Calculated properties

[r²SCAN+rVV10] clean Ru(0001) surface, reaction Ru(chd)(CO)3 → C9H7O3Ru* + H* (by C-H scission; Ru(chd)(CO)3 = tricarbonyl(1,3-cyclohexadiene)ruthenium) at a full inhibitor layer of 3-hexyne (bound by hexyne → C6H9* + ½ H2; 3.2 per nm²), lateral cell area: 1.57 nm² (remark: an unconfirmed saddle; the inhibitors move aside, over an unknown barrier): Bader charge on the reacting C atom in the transition state = -0.09 e, Bader charge on the reacting H atom in the transition state = -0.14 e
[r²SCAN+rVV10] clean W(110) surface, reaction HfCpCl3 → C5H4Cl3Hf* + H* (by C-H scission; HfCpCl3 = trichloro(cyclopentadienyl)hafnium), lateral cell area: 1.13 nm²: Bader charge on the reacting C atom in the transition state = -0.50 e, Bader charge on the reacting H atom in the transition state = -0.13 e